First-principles data

- ordered Sn0.3125Ge0.625Si0.0625 in P3m1, neutral missing Sn atom (site 4 of 5), 48-atom cell: DFT-HSE06 computed HOMO-LUMO gap 0.000 eV
- Ag2CdSnSe4 in Pm: HISS computed HOMO-LUMO gap 0.194 eV